Simulation summary

| Formula | Symmetry | Case | Method | Remark | Result |
|---|---|---|---|---|---|
| alpha-AlF3 | R-3c | interstitial Zn | r2SCAN | the spin is unsure; a lower state may be missing | unpaired electron number in the q = +2 state 0.0; unpaired electron number in the q = +1 state 1; unpaired electron number in the q = 0 state 0.0; on-site magnetic moment of Zn in the +1 charge state, integrated over the PAW sphere 0.49 μB |
| the Σ11 (332)[1-10] symmetric tilt grain boundary in CsCl-type NiAl | - | - | r2SCAN + Landauer transport | this method missed its lab check on pure metals' clean boundaries | AR 0.798 fΩ m²; average probability of electron reflection 46.1 %; Landauer conductance per unit cross-sectional area 0.5774 ×10¹⁵ S/m² |
| amorphous form of InGaZnO₄ | - | Ga atom (neighbours O at 1.91, 1.95, 2.06 and 2.06 Å; H at 1.57 Å; nearest metal Ga at 2.94 Å; 1.57 Å from the defect) at an O vacancy holding one H (charge +1; as H on metal; the missing O was bonded to 2 Ga and 1 Zn; nearest metals Ga at 1.9 Å, Zn at 2.4 Å, Ga at 2.9 Å, Ga at 3.0 Å and In at 3.5 Å) | LAK on r2SCAN geometries | such values missed their lab check; a learned potential made the glass | nuclear quadrupole coupling constant C_Q of ⁷¹Ga -21.5 MHz; asymmetry parameter η of the electric field gradient tensor 0.65 |
| gas-phase reaction Zn(C2H5)(hfac) → ZnH(hfac) + C2H4 | - | hfac: hexafluoroacetylacetonate | RPBE//PBE0-D3(BJ) | the same calculation in ωB97M-V missed its lab check on main-group barriers | one-step enthalpy of activation, 298 K 194.4 kJ/mol |